Computed values

Calculations on N on O's site in amorphous In-Ga-Zn oxide (In:Ga:Zn = 2:1:2) (charge 0, with N bonded to Ga at 1.92 Å, Zn at 1.97 Å, Zn at 2.06 Å, Zn at 2.06 Å) with r2SCAN (remark: a learned potential made the glass) yield a Bader charge of that N of -1.23 e.
With rev-vdW-DF2, we obtain for Si$_{2}$H$_{6}$* → SiH$_{3}$SiH$_{2}$* + H* on Mo(110) already carrying 5.3 × 10¹⁴ Cl adatoms/cm² (cell cross-section 1.12 nm^2) a length of the breaking Si-H bond in the transition state of 1.92 Å, a ν$_{imag}$ of the transition state (magnitude, slab frozen) of 374 1/cm, a net Bader charge of the adsorbate at the transition state of -0.77 e and a change in forward activation energy on including zero-point energy of -0.07 eV.
With r2SCAN+rVV10, we obtain for bis(tert-butylimido)bis(dimethylamido)molybdenum adsorbed on a full inhibitor layer of trimethoxy(propyl)silane (bound by Si(nPr)(OMe)3 → SiC5H13O2* + CH3O*; 1.7 per nm²) on bare TiN(100) (1.78 nm² cell) (remark: not checked against measurements; its electronic state is in doubt) a molecular ΔE$_{ads}$ (negative for binding) of -0.72 eV.
With HSE06, we obtain for F migration by the interstitial mechanism in 4H-SiC (space group P63mc) (path: the lowest for long-range travel within one plane, charge -1) (remark: not checked against measurements) a diffusion energy barrier of 2.44 eV.